Calculated properties

We ran TPSS on Ti3VO8 [Cmmm] and found that its calculated bandgap energy is 0.00 eV. When YScAlN3 [P3m1] (-0.8% biaxial strain in the (10-10) plane) is calculated with DFT (PBEsol) (remark: doubtful: the gap is so narrow that the bands may be inverted), the average electron effective mass is 0.26 m_e. We ran DFT (PBE) on IrCoMo₆ [Pm3̄] (biaxial ε_∥ = -0.75%, (111) plane) and found that its unit-cell edge length a is 4.933 Å, its mass density is 11.44 g cm⁻³, its mean distance to the closest neighbouring atom is 2.509 Å, its shortest bond length from Ir to its first coordination sphere is 2.758 Å, its distance from iridium to the furthest atom in its first coordination sphere is 2.775 Å and its out-of-plane strain normal to (111) is 0.842 %. When WReSe2Te2 [P3m1] is calculated with rev-vdW-DF2, the mean atomic volume is 22.7 Å3/atom. We ran DFT (PBEsol) on GaAlNSb [Pmm2] and found that its mass density is 5.290 g cm⁻³, its mean distance to the closest neighbouring atom is 2.135 Å, its unit-cell edge length a is 3.224 Å, its b lattice parameter is 3.986 Å, its c lattice constant is 5.679 Å and its average distance from the N site to its 4 nearest neighbors is 1.998 Å. When SnZn₂Li₆Ir₆Ge [Fmm2] is calculated with PET-OMat-S (machine-learned potential), the polycrystalline shear modulus in the Voigt-Reuss-Hill approximation is 50.82 GPa and the Hill Young's modulus E_H is 135.2 GPa. We ran PET-OMat-S (machine-learned potential) on Zn₂Ni₂SbAs [P4mm] and found that its bulk modulus is 108 GPa. When Al₂Ru [I4/mmm] (biaxial ε_∥ = -0.5%, (001) plane) is calculated with DFT (PBE) (remark: without LO-TO splitting), the highest Γ-point phonon frequency is 441 1/cm. When a free-standing 2D crystal of SnSeS (biaxially strained in plane by +3%) is calculated with r2SCAN+D3(BJ)-ATM, the energy relative to the unstrained structure is 19.60 meV/atom and the average in-plane stress σ_2D (+ tensile, − compressive) is 2.414 N/m. We ran PET-MAD-S 1.6 (machine-learned potential) on zinc-blende Si₀.₅Ge₀.₅ (biaxial ε_∥ = -0.8%, (110) plane) and found that its lowest zone-centre optic mode frequency (negative when imaginary) is 413.2 1/cm. We ran PET-MAD-S 1.6 (machine-learned potential) on HgCdSSe [R3m] (biaxial ε_∥ = -3%, (0001) plane) (remark: without LO-TO splitting) and found that its highest Γ-point phonon frequency is 267 1/cm. We ran DFT (PBEsol) on Al₅Mo [R3̄c] and found that its calculated bandgap energy is 0.00 eV. When TiVS3Se [P3m1] (on the lattice of TiMoS3Se) is calculated with DFT (LDA), the net magnetization is 0.00 μ_B/atom. We ran DFT (r2SCAN) on Si₃C [P4̄m2] (biaxial ε_∥ = +3.6%, (001) plane) and found that its calculated bandgap energy is 0.00 eV. When Ga2O3 [P-4m2] is calculated with DFT (PBEsol), the mass density is 5.528 g cm⁻³, the mean distance to the closest neighbouring atom is 2.020 Å, the unit-cell edge length a is 3.409 Å, the c lattice constant is 4.845 Å and the average distance from the Ga site to its 6 nearest neighbors is 2.055 Å. In the lab, Ga2O3 (alpha, R-3c) shows a density of 6.44 g/cm³. When Ti₃HfSi₂Ge₂ [Pm] is calculated with DFT (PBEsol), the unit-cell edge length a is 5.095 Å, the b lattice parameter is 3.697 Å, the c lattice constant is 6.645 Å, the mass density is 6.945 g cm⁻³, the mean distance to the closest neighbouring atom is 2.535 Å and the ∠(a, c) of the conventional cell is 90.39 °. When Cs2O6BrCl [Cm] is calculated with SevenNet-l3i5 (machine-learned potential), the mean atomic volume is 21.9 Å3/atom. When Sn₃GePb₃ [Cm] is calculated with DFT (r2SCAN), the mean atomic volume is 36.1 Å3/atom. When Ni₂PdPtGe₄ [Pm] is calculated with MACE-MPA-0 (machine-learned potential), the mean atomic volume is 15.3 Å3/atom. We ran WC on NiLaSi [I4₁md] (biaxial ε_∥ = -4.5%, (001) plane) and found that its mean atomic volume is 18.9 Å3/atom. We ran DFT (PBEsol) on SnSiC2 [P-4m2] (-1.5% biaxial strain in the (110) plane) and found that its unit-cell edge length a is 3.300 Å, its c lattice constant is 4.648 Å, its mass density is 5.605 g cm⁻³, its mean distance to the closest neighbouring atom is 1.970 Å, its shortest bond length from Si to its first coordination sphere is 1.917 Å and its distance from silicon to the furthest atom in its first coordination sphere is 1.917 Å. We ran vdW-DF on BiTl [P4/mmm] and found that its mean atomic volume is 35.9 Å3/atom. When WMoO6 [P4/mmm] is calculated with DFT (PBE), the ΔH_f is -2.01 eV/atom. When BiAgO₂ [C2/m] (+2.4% strain along the [001] axis, no transverse cell relaxation) is calculated with HSE06@PBE, the calculated bandgap energy is 2.40 eV.